Q: What does hybrid DFT (HSE06) give for ZnSi2As2 (I4_1/amd, tetragonal)?
A: The calculated smallest valence-to-conduction band separation at the same k-point is 0.27 eV.

Task: estimate the hybrid DFT (HSE06) result for Mg2SnCl6 (P-31m, trigonal).
Answer: calculated smallest valence-to-conduction band separation at the same k-point 4.06 eV

Q: What does hybrid DFT (HSE06) give for NaMoO3F (Pc, monoclinic)?
A: The calculated smallest valence-to-conduction band separation at the same k-point is 4.53 eV, the ρ is 3.85 g/cm3 and the energy above the convex hull of competing phases is 64 meV/atom.

Q: What does hybrid DFT (HSE06) give for K2LiAlH3F3 (R3m, rhombohedral)?
A: The calculated smallest valence-to-conduction band separation at the same k-point is 5.96 eV.

Q: What does hybrid DFT (HSE06) give for Na3Au3As2 (R-3m, rhombohedral)?
A: The calculated smallest valence-to-conduction band separation at the same k-point is 0.42 eV.

Task: estimate the DFT (r2SCAN) result for NbMoO5(OH) (Pc, monoclinic).
Answer: calculated smallest valence-to-conduction band separation at the same k-point 3.02 eV

Task: estimate the hybrid DFT (HSE06) result for LuBi2O4I (P4/mmm).
Answer: calculated smallest valence-to-conduction band separation at the same k-point 2.74 eV

Q: What does hybrid DFT (HSE06) give for BaTa2S4 (P2_12_12_1, orthorhombic)?
A: The calculated smallest valence-to-conduction band separation at the same k-point is 1.17 eV and the calculated band gap with SOC is 0.96 eV.

Task: estimate the hybrid DFT (HSE06) result for LiSbS2 (P4_12_12, tetragonal).
Answer: calculated smallest valence-to-conduction band separation at the same k-point 1.03 eV

Q: What does hybrid DFT (HSE06) give for CaAlSiN3 (Cm)?
A: The calculated smallest valence-to-conduction band separation at the same k-point is 4.77 eV.
As measured, CaAlSiN3 (orthorhombic, Cmc21) has a band gap of 4.91 eV.

Task: estimate the hybrid DFT (HSE06) result for SrCdZnO3 (Cmcm, orthorhombic).
Answer: calculated smallest valence-to-conduction band separation at the same k-point 2.78 eV

Task: estimate the hybrid DFT (HSE06) result for Ag2PbMgSe4 (I-4, tetragonal).
Answer: calculated smallest valence-to-conduction band separation at the same k-point 0.49 eV

Q: What does r²SCAN+rVV10 give for Ag2ZnTeI2 (Pmn21)?
A: The calculated smallest valence-to-conduction band separation at the same k-point is 1.76 eV.

Task: estimate the hybrid DFT (HSE06) result for ThTe2I2 (P-1, triclinic).
Answer: calculated smallest valence-to-conduction band separation at the same k-point 1.95 eV

Q: What does hybrid DFT (HSE06) give for CsTl(NO3)2 (P-6m2, hexagonal)?
A: The calculated smallest valence-to-conduction band separation at the same k-point is 4.53 eV.

Q: What does DFT (r2SCAN) give for CdNbO3 (I4_122, tetragonal)?
A: The calculated smallest valence-to-conduction band separation at the same k-point is 2.91 eV.